Sn2ZnAgTa2TiGe (Cm, No. 8)
functional: DFT (r2SCAN)
remark: the magnetic order is undecided
net spin moment: 0.00 Bohr magnetons per atom

YPtGaO5 (Pbam)
functional: r2SCAN+U
ρ_calc: 7.78 g cm⁻³

NiAl3SiN5 (P21)
functional: DFT (r2SCAN)
ρ_calc: 3.85 g cm⁻³
E_hull (compound itself excluded from the hull): 57 meV atom⁻¹
atomisation energy per atom: 5.63 eV per atom

nickel palladium indium telluride (NiPd6InTe) (C2/m, No. 12)
functional: DFT (r2SCAN)
remark: the magnetic order is undecided
largest atomic magnetic moment: 1.15 μ_B
spontaneous magnetization: 0.00 T
abs((N_↑ − N_↓)/(N_↑ + N_↓)) at EF: 0.00 %
FM stabilisation energy against the most favourable competing order: -1 meV per magnetic atom

Be4SiP4 (P6_3mc, No. 186)
functional: DFT (r2SCAN)
formation energy from the elements: -0.26 eV per atom

MnPdPt (Pmmm), (111) surface
functional: DFT (r2SCAN)
surface energy: 1.89 J m-2

GeWTe3 (P312, No. 149)
functional: r2SCAN+rVV10
ρ_calc: 7.84 g cm⁻³
E_hull (compound itself excluded from the hull): 37 meV atom⁻¹
atomisation energy per atom: 4.05 eV per atom

FeNi2 (Cmmm)
functional: r2SCAN with spin-orbit coupling, self-consistent
K (self-consistent r2SCAN+SOC): 0.18 MJ/m³
self-consistent r2SCAN magnetic anisotropy energy per magnetic atom: 0.012 meV

GeB2Se5 (Cmcm, No. 63)
functional: r2SCAN+rVV10
ρ_calc: 4.00 g cm⁻³
E_hull (compound itself excluded from the hull): 94 meV atom⁻¹
atomisation energy per atom: 3.91 eV per atom

Sb14B19N19Te14S7 (P3)
functional: diffusion Monte Carlo on cohesion (with LDA's fixed nodes)
cohesive energy E_coh from diffusion quantum Monte Carlo: 4.82 eV per atom

silver zirconium niobium sulfide (Ag3ZrNbS5) (P3, No. 143)
functional: r2SCAN+rVV10
mean atomic volume: 20.5 A^3/atom

strontium vanadium oxide (SrV2O5) (Cccm, No. 66)
functional: r2SCAN+U
bulk modulus K: 82 GPa